First-principles data

| crystal | space group | functional | result |
|---|---|---|---|
| Cr₃Se₂S₂ | C2/m, no. 12 | r2SCAN meta-GGA | computed total gap width in the non-metallic spin channel 1.35 eV |
| SrCeScO4 | Cmc21 | r2SCAN+U | energy above the convex hull 35 meV atom⁻¹; theoretical density 5.47 g/cm^3 |
| La2AgAl4Ge3 | P-4m2 | r2SCAN meta-GGA | electric field gradient Vzz at La -3.83 ×10²¹ V/m²; ηQ(La) 0.29; magnitude of the La quadrupole coupling constant 19.1 MHz; highest NQR transition frequency for La 4.05 MHz; electric field gradient Vzz at Ag -9.41 ×10²¹ V/m²; ηQ(Ag) 0.00 |
| RbSr(CO₃)F | P6̄m2, no. 187 | GW (G0W0 from r2SCAN) | computed Eg 7.59 eV |
| SrBi5 | Cmmm | r2SCAN+rVV10 | Drude plasma frequency 5.11 eV; vF,rms 8.11 ×10⁵ m/s; product of resistivity and mean free path 16.6 ×10⁻¹⁶ Ω m²; minimum plasma energy ħω_p 4.88 eV; highest plasma frequency ωp in any direction 5.51 eV; ρ0λ along the best axis 15.1 ×10⁻¹⁶ Ω m² |
| CePtBi | F-43m | r2SCAN+rVV10 | largest sphere-integrated spin magnetisation 0.92 μ_B |
| CdNiGe₂O₆ | C2/c, no. 15 | r2SCAN+U | cell volume per atom 11.7 Å³ per atom |
| Li₄Ni₃Co₃Sn₂O₁₆ | Cm, no. 8 | r2SCAN+U | Weiss temperature 27 K |